Calculated properties

- Ru [P63/mmc, hexagonal], ordered alloy with Nb substituting for 1 of 16 Ru atoms, electrically neutral P-6m2 cell of Ru15Nb, tensile test along [0001], fully relaxed apart from the imposed strain: r2SCAN relative change in volume ΔV/V_0 under 1% tensile strain 0.5 %, relative change in volume ΔV/V_0 under 2.5% tensile strain 1.4 %, relative change in volume ΔV/V_0 under 5% tensile strain 2.9 %, relative change in volume ΔV/V_0 under 7.5% tensile strain 4.4 %, relative change in volume ΔV/V_0 under 8.8% tensile strain 5.2 %, relative change in volume ΔV/V_0 under 10% tensile strain 6.0 %
- hexagonal Si [P63/mmc, hexagonal], hexagonal-diamond structure, in shear on (10-10) along [-12-10], other stresses relaxed: r2SCAN relative volume change at 21% shear strain -1.5 %, relative volume change at 24.5% shear strain -2.2 %, relative volume change at 28% shear strain -3.0 %, relative volume change at 31.5% shear strain -4.1 %
- cubic InAs [F-43m, cubic], relaxed shear on the (111) plane in the [11-2] direction at a fixed hydrostatic pressure of −2 GPa, stress and strain measured from equilibrium at that pressure: r2SCAN relative volume change at 42% shear strain -5.7 %, relative volume change at 45.5% shear strain -6.9 %, relative volume change at 49% shear strain -8.1 %
- hexagonal Re [P63/mmc, hexagonal], stretched along [2-1-10], otherwise unconstrained: r2SCAN (remark: in r2SCAN the structure is unstable, or nearly so, even before it's strained; the structure may change to another form before the highest stress) relative change in volume ΔV/V_0 under 8.1% tensile strain 2.1 %, relative change in volume ΔV/V_0 under 8.8% tensile strain 2.1 %, relative change in volume ΔV/V_0 under 10% tensile strain 2.3 %, relative change in volume ΔV/V_0 under 12.5% tensile strain 2.8 %, relative change in volume ΔV/V_0 under 14.2% tensile strain 3.0 %, relative change in volume ΔV/V_0 under 15% tensile strain 3.0 %